r²SCAN on HSE06 geometries predicts that a Ca-on-Ga substitution neighboring a Mg-on-Ga substitution in α-GaN (charge -1, spin 1/2, about Cs symmetry, nucleus: Ga with 4 N at 1.90 to 1.97 Å, 3.43 Å from the atom with the most spin, mean of 2 alike) has a C_Q(⁶⁹Ga) of -12.3 MHz and a N↑ − N↓ in the atom's Voronoi cell of -0.002 electrons.